DFT results

According to r2SCAN+rVV10, the ligand transfer O* + SiF4 → O-SiF3* + F*, which hands F to a top Zn atom (originally bonded to 3 O) on bare wurtzite ZnO(10-10) (1.34 nm² cell) has a new fluorine–zinc bond length in the product of 2.13 angstrom and a new silicon–oxygen bond length in the product of 1.61 angstrom.